Calculated properties

triclinic PdC6N4H8Cl2 (space group P-1) by r2SCAN+rVV10 => hole mass (along a) 1.7 m_e, hole mass (at 2° from b) 16 m_e
triclinic (C4H4N2)(C6H2O2F4) (space group P-1) by r2SCAN+rVV10 => hole mass (along a) 3.3 m_e
monoclinic Sr2Co(BO3)2 (space group C2/m) by r2SCAN+U => hole mass (along a) 3.6 m_e, hole mass (along b) 8.1 m_e, hole mass (normal to the ab plane) 27 m_e
monoclinic Ba3Ta2S8 (space group P2/m) by r2SCAN+rVV10 => hole mass (along b) 0.60 m_e, hole mass (at 7° from a) 1.1 m_e, hole mass (at 7° from the normal to the ab plane) 2.5 m_e
Hg2Zn2O2(SeO4)2·H2O (space group Pbcm) by DFT-r2SCAN => hole mass (along a) 2.9 m_e, hole mass (along c) 6.2 m_e, hole mass (along b) 10 m_e
monoclinic NiMoO4·H2O (space group C2/c) by r2SCAN+U => hole mass (along b) 1.5 m_e, hole mass (at 5° from a) 2.5 m_e, hole mass (at 5° from the normal to the ab plane) 15 m_e
InAlTe3 (space group Cc) by r2SCAN+rVV10 => hole mass (at 2° from c) 0.37 m_e, hole mass (along b) 2.3 m_e, hole mass (at 2° from the normal to the bc plane) 7.2 m_e
orthorhombic BaP10 (space group Cmc21) by DFT-r2SCAN => hole mass (along c) 0.78 m_e, hole mass (along b) 0.86 m_e, hole mass (along a) 2.0 m_e